DFT results

Q: What does r2SCAN give for Cu₃MoO₃F₃ [#146]?
A: The CBM effective mass is 1.40 m0.

Q: What does r2SCAN+rVV10 give for C₇H₅NOS [#2]?
A: The CBM effective mass is 4.10 m0.

Q: What does r2SCAN give for Ba₂CuTaO₆ [#225]?
A: The CBM effective mass is 2.60 m0.

Task: estimate the r2SCAN result for Na2CaP2O7 [P-1].
Answer: CBM effective mass 0.54 m0